Computed values

Formula  Space group  Case  Theory  Remark  Result  observed
Pd3CoSe2Te2  P3m1, no. 156  -1.2% biaxial strain parallel to (0001)  r²SCAN+rVV10  -  density of states N(E) averaged over approximately EF ± 0.2 eV 0.638 states/eV per atom  -
HfTi2NbN4  P2/m  at 12 GPa  PBEsol  -  density of states N(E) averaged over approximately EF ± 0.2 eV 0.391 states/eV per atom  -
Hg2STe  Pmmn  -  PBEsol  -  density of states N(E) averaged over approximately EF ± 0.2 eV 0.433 states/eV per atom  -
Ti2TaAl3  P4/mmm, no. 123  -  PBEsol  -  density of states N(E) averaged over approximately EF ± 0.2 eV 0.725 states/eV per atom  -
TaVN2  P-6m2  on the lattice of TaNbN2  PBE  doubtful  density of states N(E) averaged over approximately EF ± 0.2 eV 0.086 states/eV per atom  -
eta-Hf3N2  R-3m, no. 166  -1% [0001] uniaxial strain  RPBE  -  density of states N(E) averaged over approximately EF ± 0.2 eV 0.286 states/eV per atom; energy difference ΔE with respect to the unstrained lattice 1.288 meV per atom; uniaxial stress σ (positive in tension) -3.132 GPa  -
Heusler TiNi2In  -  +1.5% biaxial strain parallel to (001)  LAK  -  density of states N(E) averaged over approximately EF ± 0.2 eV 0.816 states/eV per atom; mean Fermi speed 2.899 10⁵ m/s  -
Li3VTe4  Pm-3m  -  LAK  -  density of states N(E) averaged over approximately EF ± 0.2 eV 0.867 states/eV per atom; degree of spin polarisation around EF 81.63 %; largest local spin magnetic moment μ_spin 3.373 Bohr magnetons  -
HfVCrN3  P3m1  at 4.5 GPa  PBE  doubtful: the cell's symmetry or starting geometry may have kept it from a lower structure  density of states N(E) averaged over approximately EF ± 0.2 eV 0.455 states/eV per atom  -
NiVAs2  Pmn21  +1.6% uniaxial strain along [100]  PBEsol  -  density of states N(E) averaged over approximately EF ± 0.2 eV 0.633 states/eV per atom; degree of spin polarisation around EF -33.72 %; largest local spin magnetic moment μ_spin 0.788 Bohr magnetons; energy difference ΔE with respect to the unstrained lattice 1.023 meV per atom; uniaxial stress σ (positive in tension) 1.668 GPa  -
Nb6AlBi  Pm-3  -  LDA  -  density of states N(E) averaged over approximately EF ± 0.2 eV 1.239 states/eV per atom  -
TiNbAl6  Cmmm  -1.5% uniaxial strain along [100], other dimensions held  r2SCAN  -  density of states N(E) averaged over approximately EF ± 0.2 eV 0.284 states/eV per atom; energy difference ΔE with respect to the unstrained lattice 3.625 meV per atom; uniaxial stress σ (positive in tension) -5.080 GPa  -
GeTaCSn  Pmm2, no. 25  -  PBEsol  -  density of states N(E) averaged over approximately EF ± 0.2 eV 0.512 states/eV per atom; mean Fermi speed 4.661 10⁵ m/s  -
Li3AuF4  I4/mmm, no. 139  -  PBE  -  density of states N(E) averaged over approximately EF ± 0.2 eV 0.092 states/eV per atom  -
PtCoO2  R-3m  -  LDA+U  doubtful  density of states N(E) averaged over approximately EF ± 0.2 eV 0.123 states/eV per atom  -
WMo  Cmmm, no. 65  pressurized to 6 GPa  PBEsol  -  density of states N(E) averaged over approximately EF ± 0.2 eV 0.535 states/eV per atom; mean Fermi speed 8.039 10⁵ m/s; enthalpy per atom referenced to the CuPt-type polymorph -420.5 meV per atom  -
PdMnSb  F-43m  on the lattice of NiMnSb  r2SCAN  -  density of states N(E) averaged over approximately EF ± 0.2 eV 0.232 states/eV per atom; mean Fermi speed 9.443 10⁵ m/s; degree of spin polarisation around EF 55.52 %; largest local spin magnetic moment μ_spin 3.960 Bohr magnetons  unstrained PdMnSb (half-Heusler, F-43m): ordered moment = 3.95 μB (for Mn, spin moment only, XMCD sum rules)
CaHgGeSb2  P-6m2, no. 187  under biaxial strain of -2.4% in the (0001) plane, other dimensions fixed  r2SCAN  -  density of states N(E) averaged over approximately EF ± 0.2 eV 0.550 states/eV per atom; energy difference ΔE with respect to the unstrained lattice 12.52 meV per atom; average in-plane stress (σxx + σyy)/2 (tensile > 0) -2.730 GPa  -
MgGeSe3  -  sheet, on the lattice of CdGeSe3  PBE  -  density of states N(E) averaged over approximately EF ± 0.2 eV 0.431 states/eV per atom  -
Ba2RuNbO6  P4/mmm, no. 123  +1% [110] uniaxial strain  WC  -  density of states N(E) averaged over approximately EF ± 0.2 eV 0.332 states/eV per atom; degree of spin polarisation around EF -16.76 %; largest local spin magnetic moment μ_spin 0.700 Bohr magnetons  -
CeB6  Pm-3m, no. 221  -  r2SCAN  -  density of states N(E) averaged over approximately EF ± 0.2 eV 0.687 states/eV per atom; degree of spin polarisation around EF 77.21 %; largest local spin magnetic moment μ_spin 0.877 Bohr magnetons  ordered moment = 0.7 μB (CaB6 type, for Ce, 1.3 K)
ZnLiAl  P4mm, no. 99  -  PBE  -  density of states N(E) averaged over approximately EF ± 0.2 eV 0.364 states/eV per atom; mean Fermi speed 9.100 10⁵ m/s  -
fluorite-type Al2Cu  -  -  PBE+D3  -  density of states N(E) averaged over approximately EF ± 0.2 eV 0.273 states/eV per atom; mean Fermi speed 11.83 10⁵ m/s  -
simple cubic Bi  Pm-3m, no. 221  -  PBE+SOC  -  density of states N(E) averaged over approximately EF ± 0.2 eV 0.616 states/eV per atom; mean Fermi speed 11.53 10⁵ m/s  -
ZrTiSe4  -  free-standing 2D crystal, ε_biax = -0.5% in plane  LDA  -  density of states N(E) averaged over approximately EF ± 0.2 eV 0.198 states/eV per atom; energy difference ΔE with respect to the unstrained lattice 0.618 meV per atom; mean normal membrane stress (tension positive) -0.422 N/m  -
body-centered cubic Mo  -  -  LDA  -  density of states N(E) averaged over approximately EF ± 0.2 eV 0.622 states/eV per atom; mean Fermi speed 8.049 10⁵ m/s  -
TaVS5  Pm, no. 6  -  PBE  -  density of states N(E) averaged over approximately EF ± 0.2 eV 0.622 states/eV per atom; degree of spin polarisation around EF 26.20 %; largest local spin magnetic moment μ_spin 0.315 Bohr magnetons  -
YCo2Si2  I4/mmm, no. 139  -  PBE  -  density of states N(E) averaged over approximately EF ± 0.2 eV 0.582 states/eV per atom  -
HfNbCN  R3m, no. 160  -  PBE  -  density of states N(E) averaged over approximately EF ± 0.2 eV 0.326 states/eV per atom; mean Fermi speed 6.779 10⁵ m/s  -
Li2IrOsO6  R-3, no. 148  -  PBE  -  density of states N(E) averaged over approximately EF ± 0.2 eV 0.438 states/eV per atom  -
NbTaCSi  R3m, no. 160  pressurized to 5 GPa  r2SCAN  -  density of states N(E) averaged over approximately EF ± 0.2 eV 0.627 states/eV per atom; mean Fermi speed 5.161 10⁵ m/s  -
TaWMoN3  R3, no. 146  -  optB88-vdW  -  density of states N(E) averaged over approximately EF ± 0.2 eV 0.513 states/eV per atom  -